Formula, Symmetry, Case, Theory, Remark, Result
Ca1 Mg4 Pd2, "P4₂/mnm, #136", "tin-for-magnesium substitution, 1 in 16", optB88-vdW, doubtful: it includes the strain energy of another functional's geometry, substitution energy -0.10 eV
Ca1 P2 Pd4, "P4₂/mnm, #136", -, AM05, -, DOS near EF (about ±0.4 eV) 0.513 states/eV per atom
Fe1 Ge2 Nb1(100) slab, "P4/nmm, #129", 7.2 Å film, HSE06, -, calculated bandgap 0.00 eV
GeS2, P42/nmc, "Li substituting for Ge, 1 in 8", rev-vdW-DF2, -, reflectance at 589 nm 23.41 %; refractive index at 589 nm 2.815; refractive index at 193 nm 1.987
PbSnTe2, R3m, "(11-20) surface, 8.8 Å film", HSE06, -, γ_surf 0.24 J/m²
Al1 As1 B3 N3, "Pm, #6", "neutral missing nitrogen atom (site 1 of 3), 32-atom cell, from the pure elements", MS-B86bl, doubtful: it includes the strain energy of another functional's geometry, formation enthalpy 2.36 eV
Ag2 Hg1 La4 Sn1, "Pmmm, #47", -, r2SCAN, -, lattice parameter a 3.803 Å; b-axis length 7.749 Å; unit-cell parameter c 7.883 Å
In1 Pb3 Pd2, "Fmm2, #42", -, PBEsol, -, E_form -0.26 eV per atom
HgZn4Se2Te3, R3m, "(11-20) surface, 8.5 Å film", AM05, -, electron affinity χ 3.54 eV
Na1 Rb1 S1(100) slab, "P4/nmm, #129", 9.3 Å film, HSE06, -, electron affinity χ 1.33 eV
ordered Ta₀.₃₇₅Nb₀.₆₂₅N, "P-6m2, #187", -, PBEsol, -, E_form -1.29 eV per atom
Ir7 La3 Rh2, "R-3m, #166", -, HSE12, -, calculated bandgap 0.00 eV